| formula | symmetry | method | result |
|---|---|---|---|
| orthorhombic ordered Rb₀.₅K₀.₅Na₀.₅Li₀.₅Te | Pmm2 | SCAN | average electron effective mass 0.25 m_e |
| Hg3CdSeSTe2 | Pm | DFT-HSE06 | calculated band-gap energy 0.00 eV |